| Crystal | System | Method | Remark | ΔE_a,app (covered − clean), with gas-phase reference states [eV] |
|---|---|---|---|---|
| H₂O* dissociation into OH* + H* on the Mo(110) surface at an acac coverage of 2.3 nm⁻² | 1.75 nm² cell, acac: acetylacetonate | rev-vdW-DF2 | this method missed its lab check on clean surfaces' barriers; the layer has a lower arrangement that the search missed; the barrier may be too high, as the path starts above the reactants' lowest state; the clean surface's cell may differ in width | 0.18 |
| the reaction Ru(CO)5* → Ru(CO)4* + CO* on Ru(0001) precovered with 7.5 NH per nm² | 1.59 nm² cell | RPBE//rev-vdW-DF2 | the layer has a lower arrangement that the search missed; the top lies below the separated reactants or products | 0.57 |
| CH₃CH₂OH* → CH₃CHOH* + H* on EtCp-precovered Rh(111) (1.9 EtCp/nm²) | 1.57 nm² cell | optB88-vdW//rev-vdW-DF2 | the same calculation in rev-vdW-DF2 missed its lab check on clean surfaces' barriers; it binds differently on the clean surface; the clean surface's cell may differ in width | 0.13 |
| the reaction Si3H8* → SiH3SiH2* + SiH3* on Co/Si-terminated CoSi(100) precovered with 1.9 (EtCp) per nm² | 1.56 nm² cell | rev-vdW-DF2 | this method missed its lab check on clean surfaces' barriers; the clean surface's cell may differ in width | 0.59 |